crystal, system, theory, remark, "final-state Bader charge of C, including the core-hole charge [e]", Bader electron gain ΔN of the adsorbate in response to core ionization (overestimates the transferred charge)
surface-hydroxylated m-HfO₂(1̄11) (2.3 OH_t and 2.3 OH_br per nm²), "C atom (bonded to O and Co, and to O of the surface) of intact adsorbed Co(CO)3(NO), coverage 0.76 per nm²", r2SCAN on r2SCAN+rVV10 geometries, "a bond of the surface opens; less sure, as electrons probably drifted into a level that the hole pulls down", 0.43, 0.72
NH-terminated TiN(111) (1 ML of NH on the sites of the next N layer), "C atom (bonded to 3 H and O; one of 4 alike) of intact adsorbed Hf(OMe)4, coverage 1.08 per nm²", r2SCAN on r2SCAN+rVV10 geometries, an idealized termination; the hole is probably overscreened in this small cell, -0.55, 0.37